Crystal  Case  Method  Remark  Log10 of the uptake rate on Ru(0001) over that on SiO2 (150 °C)  Log10 of the uptake rate on Ru(0001) over that on SiO2 (250 °C)  Log10 of the uptake rate on Ru(0001) over that on SiO2 (350 °C)
bare Ru(0001) surface relative to amorphous SiO2 with 4.1 OH nm⁻²  initial uptake of trihydrido(trimethylamine)aluminium with no inhibitor, p_precursor = 10 Pa  transition-state theory on rev-vdW-DF2//r2SCAN+rVV10 (no better than guessing on published processes)  this method missed its lab check on sticking probabilities; first steps on ideal surfaces, not a film's selectivity; one patch of a glass that a learned potential made; the slab has a lower form; this approach missed its lab check on selectivity; uptake on Ru(0001) may be too high  0.0  0.0  0.2